* Sc8Ti7N14 (space group P-1): DFT-r2SCAN bulk modulus B_0 226 GPa
* Nb8Fe13Si3 (space group P-3m1): DFT-r2SCAN bulk modulus B_0 181 GPa
* La3Hf4N8 (space group R-3m): DFT-r2SCAN bulk modulus B_0 182 GPa
* CuVO3 (space group C2/m): DFT-r2SCAN bulk modulus B_0 107 GPa
* ThAl4C4 (space group I4/m): r2SCAN+rVV10 bulk modulus B_0 174 GPa
* AuZn16Sn8Si8P31 (space group P1): DFT-r2SCAN bulk modulus B_0 80 GPa
* NaNdCoSi (space group P4/nmm): r2SCAN+rVV10 bulk modulus B_0 24 GPa
* ZnFe2O4 (space group P21/m): r2SCAN+U bulk modulus B_0 119 GPa; vs experimental value: ZnFe2O4 (franklinite, Fd-3m): bulk modulus = 182.4 GPa (single crystal, adiabatic, synthetic crystal, ultrasonic)
* LiMg2AgAs2 (space group I-42d): r2SCAN+rVV10 bulk modulus B_0 59 GPa
* Li3Ta3B8 (space group R-3m): DFT-r2SCAN bulk modulus B_0 88 GPa
* Ga5As3Te3 (space group P31m): DFT-r2SCAN bulk modulus B_0 47 GPa
* Cs2NaTaTe4 (space group P-1): r2SCAN+rVV10 bulk modulus B_0 11 GPa
* Co2SiB2 (space group Immm): DFT-r2SCAN bulk modulus B_0 230 GPa
* V7SiO20 (space group P-1): r2SCAN+U bulk modulus B_0 28 GPa
* CaCu2O4 (space group I41/a): DFT-r2SCAN bulk modulus B_0 132 GPa
* Ti6Sn3C4 (space group P-6m2): DFT-r2SCAN bulk modulus B_0 146 GPa